{"formula": "Ca₂LaIr", "sg": "Cmcm, no. 63", "xc": "r2SCAN+rVV10", "energy per unit area required to peel a layer from the bulk [meV/Å²]": 68.6, "layer exfoliation energy (ΔE_exf) [meV atom⁻¹]": 326, "Fermi-level DOS of the isolated layer [per eV per atom]": 0.76, "monolayer WF [eV]": 2.96, "net magnetic moment of the monolayer [μB per formula unit]": 0.43}